gas-phase reaction CoCp(CO)2 + Si(NH2)4 → Co(NH2)(CO)2 + Si(NH2)3(cyclo[CHCHCHCHCH]), second reactant: a molecular model of an amino group; surface modeled: silicon nitride by transition-state theory with Eckart tunneling on PW6B95-D3(BJ)//ωB97X-D3(BJ) (remark: not checked against measurements; another of the model's groups binds in the highest saddle, which may lie too low; needs a change of spin, so may be far slower) -> common logarithm of the limiting high-pressure second-order rate constant in cm³/(molecule·s) at 100 °C via the triplet pathway -37.1, common logarithm of the limiting high-pressure second-order rate constant in cm³/(molecule·s) at 200 °C via the triplet pathway -31.7, common logarithm of the limiting high-pressure second-order rate constant in cm³/(molecule·s) at 300 °C via the triplet pathway -28.8, common logarithm of the limiting high-pressure second-order rate constant in cm³/(molecule·s) at 400 °C via the triplet pathway -26.7
metathesis reaction WF6 + SiH(CH3)3 → WHF5 + SiF(CH3)3 in the gas phase by transition-state theory with Eckart tunneling on r²SCAN-D4//ωB97X-D3(BJ) (remark: not checked against measurements; part of the path wasn't followed, so the barrier may be higher) -> log10 of the high-pressure-limit rate constant (cm³ molecule⁻¹ s⁻¹) at 100 °C -25.4, log10 of the high-pressure-limit rate constant (cm³ molecule⁻¹ s⁻¹) at 200 °C -23.1, log10 of the high-pressure-limit rate constant (cm³ molecule⁻¹ s⁻¹) at 300 °C -21.5, log10 of the high-pressure-limit rate constant (cm³ molecule⁻¹ s⁻¹) at 400 °C -20.4
protolysis reaction WF6(g) + (CH3)2NNH2(g) → W(CH3N(CH3)NH)F5(g) + HF(g) by transition-state theory with Eckart tunneling on r²SCAN-D4//ωB97X-D3(BJ) (remark: the same calculation in ωB97M-V missed its lab check on rates) -> log10 of the high-pressure-limit rate constant (cm³ molecule⁻¹ s⁻¹) at 100 °C -23.3, log10 of the high-pressure-limit rate constant (cm³ molecule⁻¹ s⁻¹) at 200 °C -21.7, log10 of the high-pressure-limit rate constant (cm³ molecule⁻¹ s⁻¹) at 300 °C -20.6, log10 of the high-pressure-limit rate constant (cm³ molecule⁻¹ s⁻¹) at 400 °C -19.7
the gas-phase abstraction Ni(tmeda)Cl2 + H → Ni(CH3N(CH3)CH2CHN(CH3)CH3)Cl2 + H2, tmeda: tetramethylethylenediamine by transition-state theory with Eckart tunneling on PW6B95-D3(BJ)//ωB97X-D3(BJ) (remark: not checked against measurements; spin-contaminated) -> log10 of the high-pressure-limit rate constant (cm³ molecule⁻¹ s⁻¹) at 100 °C -14.9, log10 of the high-pressure-limit rate constant (cm³ molecule⁻¹ s⁻¹) at 200 °C -13.9, log10 of the high-pressure-limit rate constant (cm³ molecule⁻¹ s⁻¹) at 300 °C -13.2, log10 of the high-pressure-limit rate constant (cm³ molecule⁻¹ s⁻¹) at 400 °C -12.7
reaction of SiH2Cl2 with CH3OH to form SiH2ClOCH3 and HCl in the gas phase by transition-state theory with Eckart tunneling on PW6B95-D3(BJ)//ωB97X-D3(BJ) (remark: the same calculation in ωB97M-V missed its lab check on rates; part of the path wasn't followed, so the barrier may be higher) -> log10 of the high-pressure-limit rate constant (cm³ molecule⁻¹ s⁻¹) at 100 °C -20.0, log10 of the high-pressure-limit rate constant (cm³ molecule⁻¹ s⁻¹) at 200 °C -18.8, log10 of the high-pressure-limit rate constant (cm³ molecule⁻¹ s⁻¹) at 300 °C -17.9, log10 of the high-pressure-limit rate constant (cm³ molecule⁻¹ s⁻¹) at 400 °C -17.3
gas-phase reaction Ru(EtCp)2 + Si(OH)(NH2)3 → Ru(OSi(NH2)3)(EtCp) + EtCpH, second reactant: a molecular model of a silanol on nitride; surface modeled: silicon nitride; EtCpH: 1-ethylcyclopentadiene by transition-state theory with Eckart tunneling on PBE0-D3(BJ)//ωB97X-D3(BJ) (remark: not checked against measurements; another of the model's groups binds in the highest saddle, which may lie too low; part of the path wasn't followed, so the barrier may be higher) -> log10 of the high-pressure-limit rate constant (cm³ molecule⁻¹ s⁻¹) at 100 °C -38.7, log10 of the high-pressure-limit rate constant (cm³ molecule⁻¹ s⁻¹) at 200 °C -34.0, log10 of the high-pressure-limit rate constant (cm³ molecule⁻¹ s⁻¹) at 300 °C -30.9, log10 of the high-pressure-limit rate constant (cm³ molecule⁻¹ s⁻¹) at 400 °C -28.7
silyl-transfer reaction GeCl4 + SiHCl3 → GeCl3SiCl3 + HCl in the gas phase by transition-state theory with Eckart tunneling on CCSD(T)//ωB97X-D3(BJ) (remark: not checked against measurements; its basis overbinds saddles with such heavy atoms, so the barrier is probably too low) -> log10 of the high-pressure-limit rate constant (cm³ molecule⁻¹ s⁻¹) at 100 °C -52.7, log10 of the high-pressure-limit rate constant (cm³ molecule⁻¹ s⁻¹) at 200 °C -44.7, log10 of the high-pressure-limit rate constant (cm³ molecule⁻¹ s⁻¹) at 300 °C -39.4, log10 of the high-pressure-limit rate constant (cm³ molecule⁻¹ s⁻¹) at 400 °C -35.6
the gas-phase ligand exchange SiBr4 + SiH2Cl2 → SiBr3Cl + SiH2BrCl by transition-state theory with Eckart tunneling on CCSD(T)//ωB97X-D3(BJ) (remark: not checked against measurements; its basis overbinds saddles with such heavy atoms, so the barrier is probably too low) -> log10 of the high-pressure-limit rate constant (cm³ molecule⁻¹ s⁻¹) at 100 °C -41.5, log10 of the high-pressure-limit rate constant (cm³ molecule⁻¹ s⁻¹) at 200 °C -35.7, log10 of the high-pressure-limit rate constant (cm³ molecule⁻¹ s⁻¹) at 300 °C -31.9, log10 of the high-pressure-limit rate constant (cm³ molecule⁻¹ s⁻¹) at 400 °C -29.2
gas-phase protolysis Ir(MeCp)(cod) + HCl → Ir(cod)Cl + MeCpH, MeCpH: 1-methylcyclopentadiene, cod: 1,5-cyclooctadiene by transition-state theory with Eckart tunneling on r²SCAN-D4//ωB97X-D3(BJ) (remark: the same calculation in ωB97M-V missed its lab check on rates) -> log10 of the high-pressure-limit rate constant (cm³ molecule⁻¹ s⁻¹) at 100 °C -24.8, log10 of the high-pressure-limit rate constant (cm³ molecule⁻¹ s⁻¹) at 200 °C -22.5, log10 of the high-pressure-limit rate constant (cm³ molecule⁻¹ s⁻¹) at 300 °C -20.9, log10 of the high-pressure-limit rate constant (cm³ molecule⁻¹ s⁻¹) at 400 °C -19.8
the gas-phase reaction SiCl(CH3)3 + SiH3NHSiH3 → Si(CH3)3(N(SiH3)2) + HCl, second reactant: a molecular model of an imide bridge; surface modeled: silicon nitride by transition-state theory with Eckart tunneling on CCSD(T)//ωB97X-D3(BJ) (remark: not checked against measurements) -> log10 of the high-pressure-limit rate constant (cm³ molecule⁻¹ s⁻¹) at 100 °C -34.2, log10 of the high-pressure-limit rate constant (cm³ molecule⁻¹ s⁻¹) at 200 °C -30.3, log10 of the high-pressure-limit rate constant (cm³ molecule⁻¹ s⁻¹) at 300 °C -27.7, log10 of the high-pressure-limit rate constant (cm³ molecule⁻¹ s⁻¹) at 400 °C -25.9
the gas-phase insertion MoH2Cp2 + SiH2 → MoH(SiH3)Cp2 by transition-state theory with Eckart tunneling on PW6B95-D3(BJ)//ωB97X-D3(BJ) (remark: the same calculation in ωB97M-V missed its lab check on rates; in ωB97M-V at 300 °C it's limited by collisions, so only an upper bound; overstated, as the saddle lies below the reactants; may be far slower at low pressure) -> log10 of the high-pressure-limit rate constant (cm³ molecule⁻¹ s⁻¹) at 100 °C -9.4, log10 of the high-pressure-limit rate constant (cm³ molecule⁻¹ s⁻¹) at 200 °C -9.3, log10 of the high-pressure-limit rate constant (cm³ molecule⁻¹ s⁻¹) at 300 °C -9.3, log10 of the high-pressure-limit rate constant (cm³ molecule⁻¹ s⁻¹) at 400 °C -9.2
gas-phase protolysis Rh(acac)3 + HI → Rh(acac)2I + Hacac, Hacac: acetylacetone (enol), acac: acetylacetonate by transition-state theory with Eckart tunneling on ωB97M-V//ωB97X-D3(BJ) (remark: this method missed its lab check on rates) -> log10 of the high-pressure-limit rate constant (cm³ molecule⁻¹ s⁻¹) at 100 °C -24.2, log10 of the high-pressure-limit rate constant (cm³ molecule⁻¹ s⁻¹) at 200 °C -21.9, log10 of the high-pressure-limit rate constant (cm³ molecule⁻¹ s⁻¹) at 300 °C -20.4, log10 of the high-pressure-limit rate constant (cm³ molecule⁻¹ s⁻¹) at 400 °C -19.3
metathesis reaction NbCl5 + Al(CH3)3 → Nb(CH3)Cl4 + Al(CH3)2Cl in the gas phase by transition-state theory with Eckart tunneling on ωB97M-V//ωB97X-D3(BJ) (remark: not checked against measurements; in ωB97M-V at 300 °C it's limited by collisions, so only an upper bound; overstated, as the saddle lies below the reactants) -> log10 of the high-pressure-limit rate constant (cm³ molecule⁻¹ s⁻¹) at 100 °C -9.5, log10 of the high-pressure-limit rate constant (cm³ molecule⁻¹ s⁻¹) at 200 °C -9.5, log10 of the high-pressure-limit rate constant (cm³ molecule⁻¹ s⁻¹) at 300 °C -9.6, log10 of the high-pressure-limit rate constant (cm³ molecule⁻¹ s⁻¹) at 400 °C -10.0
gas-phase HI activation by Rh(CH2CHCH2)(CO)2 through oxidative addition to yield RhH(CH2CHCH2)I(CO)2 by transition-state theory with Eckart tunneling on r²SCAN-D4//ωB97X-D3(BJ) (remark: the same calculation in ωB97M-V missed its lab check on rates; part of the path wasn't followed, so the barrier may be higher; overstated, as the saddle lies below the reactants; may be far slower at low pressure) -> log10 of the high-pressure-limit rate constant (cm³ molecule⁻¹ s⁻¹) at 100 °C -11.6, log10 of the high-pressure-limit rate constant (cm³ molecule⁻¹ s⁻¹) at 200 °C -12.0, log10 of the high-pressure-limit rate constant (cm³ molecule⁻¹ s⁻¹) at 300 °C -12.3, log10 of the high-pressure-limit rate constant (cm³ molecule⁻¹ s⁻¹) at 400 °C -12.5
formation of Ir(CO)3 and HCl from IrCl(CO)3 and a free H atom via gas-phase abstraction by transition-state theory with Eckart tunneling on PW6B95-D3(BJ)//ωB97X-D3(BJ) (remark: not checked against measurements; overstated, as the saddle lies below the reactants; strong spin-orbit coupling is left out) -> log10 of the high-pressure-limit rate constant (cm³ molecule⁻¹ s⁻¹) at 100 °C -8.7, log10 of the high-pressure-limit rate constant (cm³ molecule⁻¹ s⁻¹) at 200 °C -8.6, log10 of the high-pressure-limit rate constant (cm³ molecule⁻¹ s⁻¹) at 300 °C -8.7, log10 of the high-pressure-limit rate constant (cm³ molecule⁻¹ s⁻¹) at 400 °C -8.8
the gas-phase abstraction SiHCl3 + CF3 → SiCl3 + CHF3 by transition-state theory with Eckart tunneling on PW6B95-D3(BJ)//ωB97X-D3(BJ) -> log10 of the high-pressure-limit rate constant (cm³ molecule⁻¹ s⁻¹) at 100 °C -15.3, log10 of the high-pressure-limit rate constant (cm³ molecule⁻¹ s⁻¹) at 200 °C -15.0, log10 of the high-pressure-limit rate constant (cm³ molecule⁻¹ s⁻¹) at 300 °C -14.7, log10 of the high-pressure-limit rate constant (cm³ molecule⁻¹ s⁻¹) at 400 °C -14.5
the gas-phase silylation SiCl4 + SiHCl3 → Si2Cl6 + HCl by transition-state theory with Eckart tunneling on PBE0-D3(BJ)//ωB97X-D3(BJ) (remark: not checked against measurements) -> log10 of the high-pressure-limit rate constant (cm³ molecule⁻¹ s⁻¹) at 100 °C -51.4, log10 of the high-pressure-limit rate constant (cm³ molecule⁻¹ s⁻¹) at 200 °C -43.6, log10 of the high-pressure-limit rate constant (cm³ molecule⁻¹ s⁻¹) at 300 °C -38.5, log10 of the high-pressure-limit rate constant (cm³ molecule⁻¹ s⁻¹) at 400 °C -34.9
gas-phase protolysis MoH2Cp2 + HCl → MoHCp2Cl + H2 by transition-state theory with Eckart tunneling on PW6B95-D3(BJ)//ωB97X-D3(BJ) (remark: the same calculation in ωB97M-V missed its lab check on rates) -> log10 of the high-pressure-limit rate constant (cm³ molecule⁻¹ s⁻¹) at 100 °C -26.3, log10 of the high-pressure-limit rate constant (cm³ molecule⁻¹ s⁻¹) at 200 °C -23.4, log10 of the high-pressure-limit rate constant (cm³ molecule⁻¹ s⁻¹) at 300 °C -21.5, log10 of the high-pressure-limit rate constant (cm³ molecule⁻¹ s⁻¹) at 400 °C -20.1
metathesis reaction WF6 + SiH2Cl2 → WHF5 + SiHCl2F in the gas phase by transition-state theory with Eckart tunneling on PBE0-D3(BJ)//ωB97X-D3(BJ) (remark: not checked against measurements) -> log10 of the high-pressure-limit rate constant (cm³ molecule⁻¹ s⁻¹) at 100 °C -28.8, log10 of the high-pressure-limit rate constant (cm³ molecule⁻¹ s⁻¹) at 200 °C -25.8, log10 of the high-pressure-limit rate constant (cm³ molecule⁻¹ s⁻¹) at 300 °C -23.9, log10 of the high-pressure-limit rate constant (cm³ molecule⁻¹ s⁻¹) at 400 °C -22.5
the gas-phase reaction Hf(N(CH3)2)4 + cyclo[NHSiH2NHSiH2] → Hf(cyclo[NSiH2NHSiH2])(N(CH3)2)3 + HN(CH3)2, second reactant: a molecular model of a silazane ring of two Si; surface modeled: silicon nitride by transition-state theory with Eckart tunneling on ωB97M-V//ωB97X-D3(BJ) (remark: not checked against measurements; a structure keeps a stray imaginary mode; overstated, as the saddle lies below the reactants) -> log10 of the high-pressure-limit rate constant (cm³ molecule⁻¹ s⁻¹) at 100 °C -15.2, log10 of the high-pressure-limit rate constant (cm³ molecule⁻¹ s⁻¹) at 200 °C -15.3, log10 of the high-pressure-limit rate constant (cm³ molecule⁻¹ s⁻¹) at 300 °C -15.3, log10 of the high-pressure-limit rate constant (cm³ molecule⁻¹ s⁻¹) at 400 °C -15.2
the gas-phase insertion SiH4 + SiH2 → Si2H6 by transition-state theory with Eckart tunneling on PBE0-D3(BJ)//ωB97X-D3(BJ) (remark: the same calculation in ωB97M-V missed its lab check on rates; part of the path wasn't followed, so the barrier may be higher; overstated, as the saddle lies below the reactants; may be far slower at low pressure) -> log10 of the high-pressure-limit rate constant (cm³ molecule⁻¹ s⁻¹) at 100 °C -9.3, log10 of the high-pressure-limit rate constant (cm³ molecule⁻¹ s⁻¹) at 200 °C -9.2, log10 of the high-pressure-limit rate constant (cm³ molecule⁻¹ s⁻¹) at 300 °C -9.2, log10 of the high-pressure-limit rate constant (cm³ molecule⁻¹ s⁻¹) at 400 °C -9.2
gas-phase reaction SiCl(CH3)3 + cyclo[NHSiH2NHSiH2] → Si(CH3)3(NHSiH2NHSiH2Cl), second reactant: a molecular model of a silazane ring of two Si; surface modeled: silicon nitride by transition-state theory with Eckart tunneling on r²SCAN-D4//ωB97X-D3(BJ) (remark: not checked against measurements; a structure keeps a stray imaginary mode) -> log10 of the high-pressure-limit rate constant (cm³ molecule⁻¹ s⁻¹) at 100 °C -28.5, log10 of the high-pressure-limit rate constant (cm³ molecule⁻¹ s⁻¹) at 200 °C -25.8, log10 of the high-pressure-limit rate constant (cm³ molecule⁻¹ s⁻¹) at 300 °C -24.0, log10 of the high-pressure-limit rate constant (cm³ molecule⁻¹ s⁻¹) at 400 °C -22.7
gas-phase reaction MoCl5 + cyclo[NHSiH2NHSiH2] → Mo(cyclo[NSiH2NHSiH2])Cl4 + HCl, second reactant: a molecular model of a silazane ring of two Si; surface modeled: silicon nitride by transition-state theory with Eckart tunneling on PW6B95-D3(BJ)//ωB97X-D3(BJ) (remark: not checked against measurements; a structure keeps a stray imaginary mode) -> log10 of the high-pressure-limit rate constant (cm³ molecule⁻¹ s⁻¹) at 100 °C -14.7, log10 of the high-pressure-limit rate constant (cm³ molecule⁻¹ s⁻¹) at 200 °C -14.8, log10 of the high-pressure-limit rate constant (cm³ molecule⁻¹ s⁻¹) at 300 °C -14.9, log10 of the high-pressure-limit rate constant (cm³ molecule⁻¹ s⁻¹) at 400 °C -14.9
gas-phase oxidative addition Ru(chd)(CO)2 + CH4 → RuH(CH3)(chd)(CO)2, chd: 1,3-cyclohexadiene by transition-state theory with Eckart tunneling on ωB97M-V//ωB97X-D3(BJ) (remark: this method missed its lab check on rates; may be far slower at low pressure) -> log10 of the high-pressure-limit rate constant (cm³ molecule⁻¹ s⁻¹) at 100 °C -21.8, log10 of the high-pressure-limit rate constant (cm³ molecule⁻¹ s⁻¹) at 200 °C -20.0, log10 of the high-pressure-limit rate constant (cm³ molecule⁻¹ s⁻¹) at 300 °C -18.7, log10 of the high-pressure-limit rate constant (cm³ molecule⁻¹ s⁻¹) at 400 °C -17.9